The reaction SiH3CH3(g) → SiH3* + CH3* (dissociative adsorption; SiH3 goes to the Si rest atom and CH3 to the Si adatom) at an adatom and the nearest rest atom (bare Si and bare Si) on clean Si(111)-2×2 with adatoms (1.54 nm² supercell) was studied in r2SCAN+rVV10 (remark: its k-points omit Γ, so the gap may be too wide), where its highest occupied level of the slab (before the step, relative to vacuum) equals -5.12 eV and its lowest unoccupied level of the slab (before the step, relative to vacuum) equals -4.34 eV.
Within r2SCAN+rVV10, the reaction O-H* + GeMe4 → O-GeMe3* + CH4 (first ligand exchange) on (101) surface of α-cristobalite SiO2 with 4.9 Q³ silanols per nm² (1.63 nm² supercell) is found to have a highest occupied level of the slab (before the step, relative to vacuum) of -8.31 eV, a lowest unoccupied level of the slab (before the step, relative to vacuum) of -1.60 eV and a change in the cell's outward dipole (at the transition state, from the surface before the step) of 0.96 e Å.